Calculations on Zr<sub>2</sub>Fe<sub>2</sub>Al in Immm (+3% uniaxial deformation along [100], cell otherwise fixed) with r²SCAN (remark: without LO-TO splitting) yield a highest zone-center phonon of 311 cm⁻¹.
Calculations on Hf2N2Se in P-3m1 with GGA-PBEsol (remark: without LO-TO splitting) yield a highest zone-center phonon of 607 cm⁻¹.
With r²SCAN, we obtain for MoGeO2 in C2/m (-2% biaxial strain in the (010) plane) (remark: without LO-TO splitting) a highest zone-center phonon of 609 cm⁻¹.
With PET-OMat-S (machine-learned potential), we obtain for SrAg<sub>2</sub>PbGe in Imm2 (remark: without LO-TO splitting) a highest zone-center phonon of 184 cm⁻¹.